Computed values

compound  case  theory  remark  result
amorphous InGaZnO4 with a surface OH density of 6.9 nm⁻²  surface O atom (bonded to H, Zn and Ga; donating an H bond to Br; 0.5 Å below the adsorbate-free surface's top heavy atom) beside reacted HBr (split into Br (on Ga) and H (on O)), coverage 0.86 per nm²  r2SCAN+rVV10  one small patch, and a learned potential made the glass; the surface is metastable, as it has a lower form; other products may be lower  internuclear distance of the oxygen-hydrogen bond 0.97 angstrom; internuclear distance of the oxygen-zinc bond 1.91 angstrom; internuclear distance of the oxygen-gallium bond 1.94 angstrom; H···Br distance as donor D in D–H···Br 2.47 angstrom
hydroxylated α-Al2O3(0001), with 15.3 bridging OH per nm²  surface O atom (bonded to H and 2 Al, and to Hf of the adsorbate; donating an H bond to O; level with the adsorbate-free surface's top heavy atom) beside the adsorbed product of the step O-Hf(NEtMe)3* + H2O → O-Hf(NEtMe)2(OH)* + HNEtMe (earlier: Hf(NEtMe)4 binds at O-H and loses NEtMe as HNEtMe), coverage 0.73 per nm²  r2SCAN+rVV10  the product may have lower forms  internuclear distance of the oxygen-hydrogen bond 0.98 angstrom; minimum O–Al bond length 1.88 angstrom; longest O–Al bond length 1.98 angstrom; length of the O-Hf bond to the adsorbed species 2.30 angstrom; H···O distance as donor D in D–H···O 1.81 angstrom
(OH + H)/Si(100)-(2×1) (one pair per dimer, all OH on one side of the row)  surface O atom (bonded to H and Si, and to Hf of the adsorbate; level with the adsorbate-free surface's top heavy atom) beside the adsorbed product of the step O-H* + HfCl4 → O-HfCl3* + HCl, coverage 0.85 per nm²  r2SCAN+rVV10  the product may have lower forms  internuclear distance of the oxygen-hydrogen bond 0.97 angstrom; internuclear distance of the oxygen-silicon bond 1.72 angstrom; length of the O-Hf bond to the adsorbed species 2.44 angstrom
amorphous SiO2 with 4.1 OH per nm²  surface O atom (bonded to H and Si, and to Ga of the adsorbate; donating an H bond to O; 0.1 Å below the adsorbate-free surface's top heavy atom) beside intact adsorbed GaCl3, coverage 0.69 per nm²  r2SCAN+rVV10  one small patch, and a learned potential made the glass; the surface is metastable, as it has a lower form  internuclear distance of the oxygen-hydrogen bond 1.02 angstrom; internuclear distance of the oxygen-silicon bond 1.65 angstrom; length of the O-Ga bond to the adsorbed species 1.99 angstrom; H···O distance as donor D in D–H···O 1.50 angstrom
amorphous HfO2 with a surface OH density of 6.7 nm⁻²  surface O atom (bonded to H and Hf, and to Al of the adsorbate; donating an H bond to O; 0.1 Å below the adsorbate-free surface's top heavy atom) beside the adsorbed product of the step O-H* + AlEt3 → O-AlEt2* + C2H6, coverage 0.84 per nm²  r2SCAN+rVV10  one small patch, and a learned potential made the glass; the product may have lower forms  internuclear distance of the oxygen-hydrogen bond 0.99 angstrom; internuclear distance of the oxygen-hafnium bond 2.14 angstrom; length of the O-Al bond to the adsorbed species 1.85 angstrom; H···O distance as donor D in D–H···O 1.83 angstrom